Computed values

amorphous SiO2 with a surface OH density of 4.1 nm⁻², band of the O-H stretch of hydrogen-bonded OH bonded to Si (one mode per cell) at the reacting site after the step O-H* + O-SiH3* → (O)2SiH2* + H2 (earlier: SiH3(NiPr2) binds at O-H and loses NiPr2 as HNiPr2), 1.5 nm² supercell by r2SCAN+rVV10 (remark: one small patch, and a learned potential made the glass; the product may have lower forms) → bond length averaged over the stretching bonds 0.966 Å, Cartesian spring constant between the bonded atoms along the internuclear axis 47.1 eV/Å², HB length (H...O) 1.93 Å
adsorbed cyclo-CCHCHCHCH on the (321) surface of molybdenum by r2SCAN+rVV10//rev-vdW-DF2 (remark: the same calculation in rev-vdW-DF2 missed its lab check) → formation energy referenced to gas-phase CH4 and H2 4.08 eV
orthorhombic Sc3RuC4 [Immm], crystal structure from r²SCAN, cell edges a, b, c in order of increasing length by HSE06 hybrid DFT (remark: the lattice has imaginary phonons at 295 K in one or more functionals) → G/A (ballistic) across (111) 0.336 ×10¹⁵ S/m²
the gas-phase reaction InMe2(OtBu) → InMe(OtBu) + Me by CCSD(T)//PBE0-D3(BJ) (remark: not checked against measurements) → ΔH_diss(298 K) of the bond 258.3 kJ mol⁻¹
diamond-cubic germanium [Fd-3m], substitutional Br impurity, q = +1, defect density 1×10²⁰ cm⁻³, without phonon-carrier scattering by HSE06 (partly with r2SCAN force constants) + T-matrix and Boltzmann transport (remark: the same calculation in r2SCAN missed its lab check on dopants that give free carriers; rough, as its electronic state depends on the k-points; rough, as an atom is too loosely held to be harmonic) → ⟨τ_ph-def⁻¹⟩ at 0.5 THz (mass difference only) 0.00011 ns⁻¹, ⟨τ_ph-def⁻¹⟩ at 1 THz (mass difference only) 0.0019 ns⁻¹, ⟨τ_ph-def⁻¹⟩ at 1.5 THz (mass difference only) 0.014 ns⁻¹, ⟨τ_ph-def⁻¹⟩ at 2 THz (mass difference only) 0.12 ns⁻¹, ⟨τ_ph-def⁻¹⟩ at 3 THz (mass difference only) 0.33 ns⁻¹, ⟨τ_ph-def⁻¹⟩ at 4 THz (mass difference only) 0.17 ns⁻¹
amorphous InGaZnO4 of low density (4.75 g/cm³), O atom (neighbours Zn at 1.86 Å (which has 3 O), Zn at 1.93 Å (4 O), In at 2.05 Å (5 O)), defect-free, quenched sample 1 by LAK ΔSCF on r2SCAN geometries (remark: not checked against measurements; a learned potential made the glass) → ΔBE(O 1s) relative to the O mean in the defect-free film -0.16 eV
gas-phase dissociation BMe(NMe3) → B(NMe3) + CH3 by r2SCAN-D4//ωB97X-D3(BJ) (remark: not checked against measurements) → D_0 3.28 eV
an isolated pair of neutral H and Cu atoms, lowest electronic state found, relative to the separate atoms by scalar-relativistic r2SCAN (remark: not checked against measurements) → interatomic potential energy U(r) at r = 0.6 Å 30.01 eV, interatomic potential energy U(r) at r = 0.7 Å 15.94 eV, interatomic potential energy U(r) at r = 0.8 Å 7.936 eV, interatomic potential energy U(r) at r = 0.9 Å 3.178 eV, interatomic potential energy U(r) at r = 1 Å 0.326 eV, interatomic potential energy U(r) at r = 1.1 Å -1.355 eV
reactant complex of the gas-phase reaction MoH2Cp2 + Si(OH)(NH2)3 → MoH(OSi(NH2)3)Cp2 + H2, singlet; second reactant: a molecular model of a silanol on nitride; surface modeled: silicon nitride by ωB97X-D3(BJ) → length of the Mo–H bond that is cleaved in the reaction 1.68 Å, MBO of the Mo–H bond that breaks in the reaction 0.82, length of the H–O bond that is cleaved in the reaction 0.97 Å, MBO of the H–O bond that breaks in the reaction 0.87, r_Mo–O (bond formed during the reaction) 3.67 Å, Mo–O Mayer BO (bond made in the reaction) 0.00
the transition state of the gas-phase addition MoOCl3 + SiH4 → MoH(SiH3O)Cl3, doublet path by ωB97X-D3(BJ) → r(Si–H) for the bond being broken 1.79 Å, MBO(Si–H) for the breaking bond 0.37, d(Mo–H) of the forming bond 1.78 Å, Mayer bond order of the incipient Mo···H bond 0.54, d(Si–O) of the forming bond 1.97 Å, Mayer bond order of the incipient Si···O bond 0.55
monoclinic hafnium dioxide [P21/c], F incorporated on the O sublattice complexed with a vacant O site, O sites: CN = 4 to Hf, d_avg = 2.20 Å, and CN = 3 to Hf, d_avg = 2.08 Å, M = 1 μB (q = 0), 0 μB (q = -1) by HSE06 hybrid DFT (remark: the host also self-traps holes; such energies were too low in their lab check) → vertical PL energy, valence band hole captured by the defect at q = -1 4.67 eV
tetragonal ordered Ge0.25Si0.75 [P-4m2], Se incorporated on the Ge sublattice, chemically ordered alloy by DD-RSH-CAM (remark: a less sure level; a charge may not be stable; this method missed its lab check) → (+2/+1) defect level above the top of the valence band 0.36 eV, (+2/+1) defect level below the bottom of the conduction band 0.54 eV
gas-phase dissociative ionization e⁻ + Mo(iPrCp)2 → Mo(iPrCp)⁺ (rearranged) + iPrCp + 2 e⁻ by B2GP-PLYP-D3(BJ)//ωB97X-D3(BJ) (remark: not checked against measurements) → thermochemical onset at 0 K 11.16 eV
cubic copper [Fm-3m], vanadium replacing copper at the 60-degree (1/2)⟨110⟩ dislocation, b = 1/2⟨110⟩, line direction ⟨110⟩, slip plane (111), defect spacing of 7.6 Å along the line by DFT (PBEsol) → nearest-neighbor distance of V in the bulk 2.53 Å, Lowdin charge of V, bulk -0.11 e, Hirshfeld μ(V), bulk site 1.29 μ_B
beta-Si3N4 (0001) with 6.0 OH and 6.0 NH groups per nm², reaction O-H* + HfCp(OMe)3 → O-Hf(OMe)3* + CpH (HfCp(OMe)3 = (cyclopentadienyl)trimethoxohafnium), 1.50 nm² surface unit cell by r2SCAN+rVV10 (remark: the slab has a lower form) → q_Bader of the reacting O atom at the transition state -1.49 e, q_Bader of the reacting H atom at the transition state 0.42 e, q_Bader of the reacting Hf atom at the transition state 2.61 e
gaseous MoCl(NH2)⁻, sextet, anion of: amidochloromolybdenum by r2SCAN-D4//ωB97X-D3(BJ) (remark: a ground state's spin is unsure) → ΔE_el(sextet → quartet) 0.48 eV